Simulation summary

Crystal & Space group & Case & Theory & Result \\
\hline
Al6HfZr & I4mm, No. 107 & (100) slab, 9.9 Å thin film & PBEsol & average distance from each atom to its closest neighbor 2.811 Å; geometric slab thickness excluding atomic radii 8.301 Å; shortest interatomic distance 2.774 Å \\
Al2NP & P3m1 & (11-20) surface, 7.0 Å film & PBE & average distance from each atom to its closest neighbor 1.976 Å; geometric slab thickness excluding atomic radii 6.397 Å; shortest interatomic distance 1.820 Å \\
AgW3 & Pm-3m, No. 221 & (111) slab, 9.2 Å thin film & PBEsol & average distance from each atom to its closest neighbor 2.708 Å; geometric slab thickness excluding atomic radii 7.460 Å; shortest interatomic distance 2.673 Å \\
HfO4Ti & Pmma, No. 51 & (100) slab, 7.8 Å thin film & r2SCAN & average distance from each atom to its closest neighbor 1.918 Å; geometric slab thickness excluding atomic radii 6.405 Å; shortest interatomic distance 1.797 Å \\
CdI4Pb & P2/m, No. 10 & 2D sheet, 1L nanosheet & PBE+D3(BJ) & average distance from each atom to its closest neighbor 3.063 Å; distance between the outermost atomic planes 3.719 Å; unit-cell edge length a 4.362 Å; lattice constant b 7.726 Å \\
Cu2GeSe3 & Cc, No. 9 & (010) slab, 11.9 Å thin film & r2SCAN & average distance from each atom to its closest neighbor 2.370 Å; geometric slab thickness excluding atomic radii 10.32 Å; shortest interatomic distance 2.328 Å \\
WMo3C4 & Imm2 & (100) surface, 7.2 Å film & PBEsol & average distance from each atom to its closest neighbor 2.103 Å; geometric slab thickness excluding atomic radii 5.602 Å; shortest interatomic distance 2.022 Å \\
AsBrSn2 & Pmn2_1, No. 31 & 2D sheet, 1L nanosheet & rev-vdW-DF2 & average distance from each atom to its closest neighbor 2.771 Å; distance between the outermost atomic planes 9.254 Å; unit-cell edge length a 4.171 Å; lattice constant b 4.903 Å \\
Al5GaN6 & P31m, No. 157 & (10-10) slab, 9.4 Å thin film & r2SCAN & average distance from each atom to its closest neighbor 1.842 Å; geometric slab thickness excluding atomic radii 7.889 Å; shortest interatomic distance 1.779 Å \\
In3AlGa2P3As3 & Cm & (010) surface, 6.1 Å film & PBEsol & average distance from each atom to its closest neighbor 2.429 Å; geometric slab thickness excluding atomic radii 4.822 Å; shortest interatomic distance 2.342 Å \\
orthorhombic PtSi & Pnma, No. 62 & (010) slab, 5.4 Å thin film & PBEsol & average distance from each atom to its closest neighbor 2.376 Å; geometric slab thickness excluding atomic radii 3.497 Å; shortest interatomic distance 2.359 Å \\
ScRu & - & (110) film, about 9 Å thick, with Zr for the outermost Sc & PBE & average distance from each atom to its closest neighbor 2.730 Å; distance between the outermost atomic planes 6.787 Å; nearest-neighbour separation between a substitutional atom and the host film 2.719 Å \\
O2Ti(B) & C2/m, No. 12 & (100) slab, 17.6 Å thin film & PBE & average distance from each atom to its closest neighbor 1.856 Å; geometric slab thickness excluding atomic radii 16.05 Å; shortest interatomic distance 1.735 Å \\
Cr2NiTe4 & C2/m, No. 12 & (001) slab, 17.9 Å thin film & PBE & average distance from each atom to its closest neighbor 2.642 Å; geometric slab thickness excluding atomic radii 17.02 Å; shortest interatomic distance 2.560 Å \\
Cd3SSeTe & Cm & (010) surface, 4.4 Å film & PBE & average distance from each atom to its closest neighbor 2.565 Å; geometric slab thickness excluding atomic radii 3.241 Å; shortest interatomic distance 2.486 Å \\
In2SSe & R3m, No. 160 & 2D sheet, 2 monolayers & PBE+D3(BJ) & average distance from each atom to its closest neighbor 2.599 Å; distance between the outermost atomic planes 13.48 Å; average interlayer spacing 8.204 Å \\
AlGa3N4 & C2/m, No. 12 & (010) slab, 6.0 Å thin film & PBE & average distance from each atom to its closest neighbor 1.953 Å; geometric slab thickness excluding atomic radii 4.436 Å; shortest interatomic distance 1.900 Å \\
rock-salt BrTl & - & (110) slab, 4.6 Å thin film & PBEsol & average distance from each atom to its closest neighbor 3.044 Å; geometric slab thickness excluding atomic radii 2.313 Å; shortest interatomic distance 3.044 Å \\
chalcopyrite CuGaS2 & - & (110) slab, 11.3 Å thin film & r2SCAN & average distance from each atom to its closest neighbor 2.251 Å; geometric slab thickness excluding atomic radii 10.08 Å \\
rock-salt SSc & Fm-3m, No. 225 & (110) slab, 5.5 Å thin film & r2SCAN & average distance from each atom to its closest neighbor 2.532 Å; geometric slab thickness excluding atomic radii 3.794 Å; shortest interatomic distance 2.445 Å \\
Ge2SSe & Pmc2_1, No. 26 & 2D sheet, 2 monolayers & rev-vdW-DF2 & average distance from each atom to its closest neighbor 2.480 Å; distance between the outermost atomic planes 7.999 Å; average interlayer spacing 5.375 Å \\
Janus SSeSn & P3m1, No. 156 & 2D sheet, 4 monolayers & PBE+D3(BJ) & average distance from each atom to its closest neighbor 2.642 Å; distance between the outermost atomic planes 20.91 Å; average interlayer spacing 5.944 Å \\
wurtzite GaP & - & (11-20) slab, 9.7 Å thin film & PBE & average distance from each atom to its closest neighbor 2.354 Å; geometric slab thickness excluding atomic radii 8.105 Å; shortest interatomic distance 2.315 Å \\
beta-LiPb & Pm-3m & (110) surface, 17.6 Å film & PBE & average distance from each atom to its closest neighbor 3.049 Å; geometric slab thickness excluding atomic radii 15.19 Å; shortest interatomic distance 3.016 Å \\
InO3Sc & R3c, No. 161 & (11-20) slab, 10.9 Å thin film & PBE & average distance from each atom to its closest neighbor 2.063 Å; geometric slab thickness excluding atomic radii 10.16 Å; shortest interatomic distance 1.918 Å \\
CdHgS2 & P3m1 & (11-20) surface, 6.3 Å film & PBE & average distance from each atom to its closest neighbor 2.490 Å; geometric slab thickness excluding atomic radii 4.464 Å; shortest interatomic distance 2.444 Å \\
CrMnTe2 & P-3m1 & (10-10) surface, 14.2 Å film & PBEsol & average distance from each atom to its closest neighbor 2.747 Å; geometric slab thickness excluding atomic radii 13.05 Å; shortest interatomic distance 2.724 Å \\
La2MgO6Ti & P2_1/c, No. 14 & (010) slab, 8.4 Å thin film & PBEsol & average distance from each atom to its closest neighbor 2.017 Å; geometric slab thickness excluding atomic radii 7.465 Å; shortest interatomic distance 1.832 Å \\
Ga4AlAs5 & Imm2 & (100) surface, 8.1 Å film & PBEsol & average distance from each atom to its closest neighbor 2.446 Å; geometric slab thickness excluding atomic radii 6.567 Å; shortest interatomic distance 2.430 Å \\
rock-salt SnSe & Fm-3m & (110) surface, 18.9 Å film & PBEsol & average distance from each atom to its closest neighbor 2.865 Å; geometric slab thickness excluding atomic radii 16.62 Å; shortest interatomic distance 2.804 Å \\
rutile HfO2 & - & (001) slab, 6.4 Å thin film & PBEsol & average distance from each atom to its closest neighbor 1.941 Å; geometric slab thickness excluding atomic radii 4.950 Å; shortest interatomic distance 1.919 Å \\
S2Se4Sn3 & C2/m, No. 12 & 2D sheet, 2 monolayers & PBE+D3(BJ) & average distance from each atom to its closest neighbor 2.652 Å; distance between the outermost atomic planes 9.234 Å; average interlayer spacing 5.976 Å \\